DFT results

crystal  functional  bulk modulus K [GPa]
B2 GaCo  r²SCAN  186